Simulation summary

According to r2SCAN meta-GGA, a (100)-oriented surface of tetragonal Pt7Hf (space group I4/mmm) (7.9 Å thick) has a work function φ of 5.14 eV.
At the HSE12s level, a (11-20)-oriented surface of rhombohedral NiPt2Si4 (space group R-3m) (9.4 Å thick) shows a work function φ of 4.98 eV.
According to r2SCAN meta-GGA, a (100)-oriented surface of tetragonal InIr2U2 (space group P4/mbm) (7.6 Å thick) (remark: doubtful) has a work function φ of 3.20 eV.
At the HISS level, a (10-10)-oriented surface of hexagonal Au5Sc (space group P-62m) (17.3 Å thick) shows a work function φ of 4.58 eV.
According to HSE06 hybrid DFT, a (10-10)-oriented surface of hexagonal In3CuCa3Si2 (space group P-62m) (6.2 Å thick) has a work function φ of 3.54 eV.
According to HSE06 hybrid DFT, a (010)-oriented surface of orthorhombic Zr5C4N (space group Immm) (7.0 Å thick) (remark: doubtful) has a work function φ of 3.34 eV.
According to r²SCAN+rVV10, a (0001)-oriented surface of hexagonal Ni3Nb (space group P63/mmc) (4.3 Å thick) has a work function φ of 4.98 eV.
At the r2SCAN meta-GGA level, a (11-20)-oriented surface of trigonal Pt2LaSrAs2 (space group P-3m1) (8.6 Å thick) shows a work function φ of 3.97 eV.
At the HSE03+SOC level, a (001)-oriented surface of triclinic Sc2GeTe4 (space group P-1) (6.4 Å thick) (remark: doubtful) shows a work function φ of 5.64 eV.
According to HSE06 hybrid DFT, a (100)-oriented surface of orthorhombic SnRuLi2O6 (space group Pnn2) (7.4 Å thick) has a work function φ of 6.49 eV.
According to r2SCAN meta-GGA, a (110) film of Ta3Ag2 (about 7 Å thick, with Cd for the outermost Ag) has a work function φ of 4.58 eV.
At the HISS level, the (11-20) surface of Sn3Ge4C (space group P3m1) (8.1 Å film) shows a work function φ of 4.76 eV.
At the DFT-LDA level, a (010)-oriented surface of orthorhombic Pt5Rh6Ta (space group Cmmm) (5.8 Å thick) shows a work function φ of 5.28 eV.
According to DFT-LDA, a (100)-oriented surface of tetragonal AgNiSrGe (space group P4/nmm) (4.0 Å thick) has a work function φ of 3.91 eV.
At the HSE06 hybrid DFT level, a (010)-oriented surface of monoclinic TiNb5C6 (space group C2/m) (9.4 Å thick) shows a work function φ of 3.81 eV.
At the r2SCAN meta-GGA level, a (100)-oriented surface of tetragonal In3Pd4Hf (space group I4/mmm) (11.6 Å thick) shows a work function φ of 4.50 eV.
At the r²SCAN+SOC level, the (001) surface of cubic Zr2C (space group Fd-3m) (7.0 Å film) shows a work function φ of 3.53 eV.
According to rev-vdW-DF2, a sheet of monoclinic Ta5S8 (space group C2/m) (layer number N = 1) has a work function φ of 5.94 eV.
According to DFT (PBEsol), the (100) surface of In4GeS3 (space group Pmmn) (11.1 Å film) has a work function φ of 3.86 eV.
At the DFT (PBEsol) level, a (010)-oriented surface of orthorhombic Ni2V4P3 (space group Amm2) (15.7 Å thick) shows a work function φ of 4.21 eV.
According to rev-vdW-DF2, a (110) film of SnZnRhIr (thickness of about 9 Å, with substitution of the outermost Ir by Pt) has a work function φ of 5.03 eV.
At the AM05 level, a (100)-oriented surface of tetragonal AlZn2Sc2 (space group P4/mbm) (6.7 Å thick) shows a work function φ of 2.57 eV.
At the vdW-DF3-opt1 level, a (100)-oriented surface of orthorhombic BiInMg2 (space group Pmmn) (8.0 Å thick) (remark: doubtful: the k-mesh, or the interpolation on it, may be too coarse) shows a work function φ of 3.79 eV.
At the HISS level, a (100)-oriented surface of monoclinic GaZnFe4 (space group C2/m) (7.0 Å thick) (remark: doubtful: the cells may differ in a second way, such as a distortion that only some of them made, so their differences needn't come from the stated change) shows a work function φ of 4.64 eV.